DFT results

formula & symmetry & method & cell parameter a [Å] & unit-cell parameter b [Å] & c [Å] & density [g/cm³] & average distance from each atom to its closest neighbor [Å] & cell angle beta (conventional cell) [deg] \\
\hline
Co2FeMn & No. 10 & GGA-PBE & 2.476 & 4.020 & 4.710 & 8.208 & 2.454 & 99.31 \\